DFT results

With r2SCAN+rVV10, we obtain for the (001) surface plane of monoclinic MoHfN₂O₂ [C2/m] (13.0 Å thick film) an electron affinity (EA) of 5.85 eV.